DFT results

Crystal, System, Method, Remark, Result
polar o-Hf0.5Zr0.5O2 with 3.12% of the cations replaced by Co and 1.56% of the O sites left vacant as compensation, "stress-free, one quasi-random Zr16Hf15CoO63 cell, uniform polarization reversal through the tetragonal structure", r²SCAN+rVV10, -, transition-state volume per cation 33.49 Å3; calculated VBM–CBM gap (at the transition state) 2.30 eV
polar orthorhombic (Pca21) HfO2 with Sc on 6.25% of the cation sites and Nb on 6.25% of the cation sites, "stress-free, one quasi-random Hf28Sc2Nb2O64 cell, uniform polarization reversal with the polar and spacer layers swapping roles", r²SCAN+rVV10, another path to the same state is lower, transition-state volume per cation 34.94 Å3; calculated VBM–CBM gap (at the transition state) 3.98 eV
Pca21-phase ZrO2 doped with 6.25% Al and 3.12% Ce (cation-site basis) and containing 1.56% compensating O vacancies (O-site basis), "stress-free, one quasi-random Zr29Al2CeO63 cell, uniform polarization reversal with the polar and spacer layers swapping roles", r²SCAN+rVV10, -, transition-state volume per cation 33.89 Å3; calculated VBM–CBM gap (at the transition state) 2.02 eV
w-Al0.75Sc0.25N with 6.25% Zr and 2.08% compensating vacancies on the cation sublattice, "(0001) film at +3% biaxial strain, one quasi-random Al32Sc12Zr3N48 cell", r²SCAN+rVV10, -, "volume per cation site 23.33 Å3; ratio of the c to the a lattice parameter 1.403; average internal cell parameter u, in units of c 0.4235; mean in-plane stress (tensile positive) 7.8 GPa"